monoclinic Sr<sub>7</sub>Ag<sub>2</sub>Al<sub>6</sub>F<sub>34</sub> [C2/m, No. 12] by DFT (r2SCAN) → volume 12.8 Å³ per atom
hexagonal RbLuTe<sub>2</sub> [P6<sub>3</sub>/mmc, No. 194] by r2SCAN+rVV10 → electron mass (in the ab plane) 0.41 m_e, electron mass (along c) 0.66 m_e
orthorhombic LaYSc<sub>4</sub> [Cmcm, No. 63] by DFT (r2SCAN) → electrons per atom (filled shells, La 5d) 2.9, band centre from the Fermi level (filled shells, La 5d) -1.17 eV, electrons per atom (filled shells, La 4f) 0.1, band centre from the Fermi level (filled shells, La 4f) -0.42 eV, electrons per atom (filled shells, Y 4d) 2.3, band centre from the Fermi level (filled shells, Y 4d) -1.05 eV
Li3CeSb2 [P-3m1] by DFT (r2SCAN) → formation energy -1.00 eV per atom